Formula	Space group	Case	Method	Surface energy of the lowest termination of (010) at the Hg-rich limit [J/m²]	Work function of the lowest termination of (010) at the Hg-rich limit [eV]
Hf3HgN	Cmcm	face: (0 1 0), rich: Hg	DFT (r2SCAN)	1.32	4.17